Simulation summary

Calculations on Ce incorporated on the Mg sublattice in β-MgPd3 (Pm-3m, cubic) (Ce doping level: 25%) with DFT (LDA) yield a near-Fermi-level density of states (DOS, window half-width ≈ 0.4 eV) of 0.724 states/eV per atom.